Computed values

Task: estimate the transition-state theory on r²SCAN+rVV10 result for the reaction [C2H3O2]* + CoCp(CO)2 → [C2H3O2]Co(C5H5)(CO)* + CO (CoCp(CO)2 = dicarbonyl(cyclopentadienyl)cobalt) at a full inhibitor layer of acetic acid (bound by AcOH + OH* → C2H3O2* + H2O; 0.7 per nm²) on model SiOCH: methylated a-SiO2, 2.8 Si-CH3 nm⁻², 1.4 OH nm⁻² (at a gas pressure of 10 Pa, in a 1.45 nm² simulation cell) (remark: not checked against measurements; one patch of a glass that a learned potential made; the slab may have a lower form; with estimated vibrations).
Answer: log10 A (s⁻¹), reaction from the adsorbed state, 250 °C 12.3 and log10 of the rate constant from the adsorbed state in s⁻¹ at 250 °C -8.6

Q: What does transition-state theory on r²SCAN+rVV10 give for the reaction Hf(MeCp)2Me2 → Hf(MeCp)2Me* + Me* (Hf(MeCp)2Me2 = dimethylbis(methylcyclopentadienyl)hafnium) on clean (0001) surface of ruthenium (at a gas pressure of 10 Pa, in a 1.57 nm² simulation cell) (remark: this method missed its lab check on sticking probabilities; a higher saddle may lie on the way; a lower path may exist; the adsorbed molecule has a nearly broken bond; with estimated vibrations)?
A: The log10 A (s⁻¹), reaction from the adsorbed state, 250 °C is 14.0 and the log10 of the rate constant from the adsorbed state in s⁻¹ at 250 °C is 10.0.

Q: What does transition-state theory on r²SCAN+rVV10 give for the reaction Ru(dmpd)2 → Ru(dmpd)* + dmpd* (Ru(dmpd)2 = bis(2,4-dimethylpentadienyl)ruthenium) at a full inhibitor layer of aniline (bound by aniline → C6H6N* + ½ H2; 5.4 per nm²), less one molecule per cell, on clean (111) surface of copper (at a gas pressure of 10 Pa, in a 1.48 nm² simulation cell) (remark: not checked against measurements; a surface atom is drawn up, over an unknown barrier; from a constrained structure, not a true saddle; the inhibitors move aside, over an unknown barrier; with estimated vibrations)?
A: The log10 A (s⁻¹), reaction from the adsorbed state, 250 °C is 14.4 and the log10 of the rate constant from the adsorbed state in s⁻¹ at 250 °C is -19.2.

Task: estimate the transition-state theory on r²SCAN+rVV10 result for the reaction LaCp3 → C15H14La* + H* (by C-H scission, on the surface's metal atoms; LaCp3 = tris(cyclopentadienyl)lanthanum) at a full inhibitor layer of butanethiol (bound by BuSH → C4H9S* + ½ H2; 5.6 per nm²) on clean TiN(100) (at a gas pressure of 10 Pa, in a 1.78 nm² simulation cell) (remark: not checked against measurements; from a constrained structure, not a true saddle; other bonds change too; the inhibitors move aside, over an unknown barrier; the reference layer relaxed to a lower form; with estimated vibrations).
Answer: log10 A (s⁻¹), reaction from the adsorbed state, 250 °C 12.7 and log10 of the rate constant from the adsorbed state in s⁻¹ at 250 °C -50.6